Sr2TeI2 (space group P-3m1), +2% biaxial strain in the (0001) plane / rVV10 / elastic strain energy 3.435 meV per atom / average in-plane stress (σ_xx + σ_yy)/2 (tensile > 0) 0.639 GPa
CuGa2AsS2 (space group I-4m2, no. 119) / PET-MAD-S 1.6+D3(BJ) (machine-learned potential) / atomic volume 19.8 Å3/atom
PtIr2Si4 (space group R-3m), at 3 GPa / r²SCAN (remark: without LO-TO splitting) / ω_max(Γ) 399 1/cm
KRb3Cl4F4 (space group Amm2, no. 38) / r²SCAN / cell length a 5.563 angstrom / b-axis length 5.562 angstrom / cell length c 18.67 angstrom / calculated density 2.950 g/cc / average nearest-neighbour interatomic distance 2.408 angstrom / average distance from Cl to the nearest atom 2.091 angstrom
PdRhCo3 (space group Cmmm, no. 65) / r²SCAN / net magnetization 1.38 μB/atom
rock-salt NbC (space group Fm-3m), -1% biaxial strain in the (110) plane / r2SCAN+D3(BJ) / DOS near E_F (about ±0.2 eV) 0.342 states/eV per atom / ⟨v_F⟩ 8.554 10⁵ m/s / direction-averaged Drude plasma frequency 7.797 eV / mean ρ_0 × λ over crystal directions 7.061 10⁻¹⁶ Ω m² / elastic strain energy 4.483 meV per atom / average in-plane stress (σ_xx + σ_yy)/2 (tensile > 0) -6.633 GPa
LiBSe2 (space group I-42d, no. 122), 1.5 GPa / r2SCAN+D3(BJ) (remark: without LO-TO splitting) / ω_max(Γ) 627 1/cm
BeZnTe2 (space group I-42d) / r²SCAN / ΔE_f -0.51 eV per atom
white P (space group P-1, no. 2), 0.5 GPa / rVV10 / calculated VBM–CBM gap 2.57 eV; vs expt.: P (fibrous red phosphorus, P-1) at ambient pressure: band gap 1.9 eV
FeSbO4 (space group Cmmm, no. 65) / HSE / calculated VBM–CBM gap 2.40 eV
SrMg2N2 (space group P-3m1, no. 164) / GGA-PBEsol / lowest q = 0 optical phonon frequency ν_opt (minus sign if imaginary) 136.7 1/cm / average lattice thermal conductivity at room temperature 10.07 W/(m·K) / 300 K lattice thermal conductivity (LTC) transverse to the c axis 11.37 W/(m·K) / lattice thermal conductivity in the c direction at room temperature 7.493 W/(m·K) / directionally averaged lattice thermal conductivity at room temperature without isotope scattering 10.23 W/(m·K)
HfNbCu (space group P4/nmm, no. 129) / SCAN / atomic volume 16.9 Å3/atom
Hf2S3Se (space group Pm) / vdW-DF-cx / ΔE_f -1.70 eV per atom
YPd7 (space group Fm-3m, no. 225) / GFN1-xTB (tight binding) / isotropic shear modulus μ (Hill approximation) 32.16 GPa / aggregate Young's modulus Y (VRH) 88.91 GPa / C11 149.4 GPa / C12 114.4 GPa / C44 48.27 GPa / ν_H 0.382
PuCl3 (space group P63/m), +1.5% biaxial strain in the (0001) plane / GGA-PBEsol (remark: without LO-TO splitting) / ω_max(Γ) 234 1/cm
Ga4Al3P3Sb4 (space group R3m, no. 160), [0001]–[1-100] shear strain: +6.75% / GGA-PBEsol / elastic strain energy 11.49 meV per atom / shear stress 2.218 GPa